DFT results

We ran MACE-MPA-0 (machine-learned potential) on neutral antisite platinum on the nickel sublattice (Pt_{Ni}) (site 1 of 2) in hexagonal Ge1 Ni6 Pt1 (P-6m2) (24-atom simulation cell, with respect to the elemental phases) and found that its formation enthalpy is 0.1 eV.
When the cubic Ga1 Ge1 Pt1 (110) surface (F-43m) (t_film = 6.3 Å) is calculated with DFT-LDA (remark: doubtful: it includes the strain energy of another functional's geometry), the surface formation energy is 1.2 J/m^2.
When a neutral N interstitial in Hf2GeSb (R3m) (28-atom cell, from the pure elements) is calculated with r2SCAN meta-GGA (remark: doubtful), the formation enthalpy is -0.3 eV.
We ran HSE06 hybrid DFT on the tetragonal Ac1 As1 O1 Zn1 (101) surface (P4/nmm) (t_film = 7.6 Å) and found that its electron affinity is 2.9 eV.
In experiments on S3 Sc2 (Fddd), the formation enthalpy is -1171.5 kJ/mol (298 K). When orthorhombic S3 Sc2 (Fddd) is calculated with HSE06 hybrid DFT, the E_form is -2.2 eV per atom.
We ran MACE-MPA-0+D3(BJ) (machine-learned potential) on a zinc-on-gallium substitution (Zn_{Ga}) in monoclinic Al1 Ga1 N4 Sc2 (Pm) (1 of 4 replaced) and found that its ΔE_sub is 1.6 eV.
We ran HSE06 hybrid DFT on monoclinic Al8 As5 P1 Sb2 (Pm) and found that its computed largest eigenvalue gap in the neighborhood of the Fermi level is 1.460 eV and its computed highest occupied to lowest unoccupied eigenvalue gap is 1.460 eV.
When neutral antisite nitrogen on the sulfur sublattice (N_{S}) in monoclinic C2 N2 Ni1 S2 (C2/m) (42-atom simulation cell, with respect to the elemental phases) is calculated with DFT-LDA (remark: doubtful: it includes the strain energy of another functional's geometry), the formation enthalpy is 1.4 eV.
When trigonal Pt5 Se9 Te1 (P3m1) is calculated with HSE12, the electronic density of states near the Fermi level (within about 0.4 eV) is 0.153 states/eV per atom.
We ran HSE06 hybrid DFT on the hexagonal Ca2 Pd1 (10-10) surface (P-62m) (t_film = 20.5 Å) (remark: doubtful: this k-mesh is coarse for a metal) and found that its work function is 2.6 eV.
We ran v2-sregTM on the neutral aluminum vacancy (V_{Al}) (8-fold site) in tetragonal Al3 Mo1 Sc4 (I4/mmm) (calculated in a cell of 32 atoms) and found that its electronic density of states near the Fermi level (within about 0.4 eV) is 0.679 states/eV per atom.
We ran r²SCAN+D3(BJ)-ATM on tetragonal C2 O1 Ti6 (P42/mnm) and found that its volume per atom is 13 A^3/atom.
We ran r²SCAN+SOC on orthorhombic Al8 Ir1 Pt2 Rh5 (Fmmm) (remark: doubtful: it includes the strain energy of another functional's geometry) and found that its mixing energy relative to Rh3PtAl4 and Ir3PtAl4 in the Pmmm structure is -3.332 meV/atom.
We ran DFT (PBEsol) on the monoclinic Hf1 S4 Ti1 (100) surface (P21) (t_film = 11.6 Å) and found that its VBM depth below vacuum is 6.0 eV.
We ran r2SCAN meta-GGA on monoclinic Ca2 In1 Pt2 (C2/c) and found that its closest atom–atom distance is 2.628 Å.
When the (010) surface of Au4InSn2 (Pbam) (10.4 Å film) is calculated with DFT (PBEsol), the computed energy band gap is 0.0 eV.